First-principles data

According to ωB97M-V//r2SCAN+rVV10, the reaction N-H* + SiH3(NSi2H6) → N-SiH2(NSi2H6)* + H2 (first ligand exchange) on β-Si$_{3}$N$_{4}$(0001) terminated with 6.0 NH$_{2}$ and 6.0 NH groups per nm² (lateral cell area of 1.50 nm²) (remark: r2SCAN+rVV10 missed its lab check on barriers; includes a rearrangement after desorption) has an effective energy barrier including the desorption step (largest climb from any state to any later state) of 1.46 eV. At the r2SCAN meta-GGA level, P at the Σ13 (431)[-111] symmetric tilt grain boundary in bcc Mo (areal solute density 1/1.01 nm⁻²) (remark: only its sign was checked against measurements) shows a Rice-Wang change in cleavage work per impurity atom (negative when embrittling), impurity at its minimum-energy site on either cleaved surface of -1.28 eV and an areal change in separation energy caused by the solute, for the most favorable site on either fracture surface of -0.20 J m⁻². At the rev-vdW-DF2//r2SCAN+rVV10 level, the reaction Mo(NtBu)2(NMe2)2 → C12H29MoN4* + H* (by C-H scission; Mo(NtBu)2(NMe2)2 = bis(tert-butylimido)bis(dimethylamido)molybdenum) on bare Ru(0001) (1.57 nm² cell) (remark: not checked against measurements) shows a ΔE$_{r}$ for forming the adsorbed products from the non-interacting reactants, with the surface annealed of -3.92 eV. At the r2SCAN+rVV10 level, one Ru atom on a suspended 1H-MoS$_{2}$ monolayer having a single upper-face S vacancy, with 2% biaxial tensile strain (remark: not checked against measurements; from below, a trap on the path costs more to leave; assumes that the spin changes freely) shows a through-sheet diffusion barrier from above, starting at the landing site of 3.23 eV and an out-of-plane diffusion barrier across the sheet from the bottom side, from the landing site of 1.28 eV.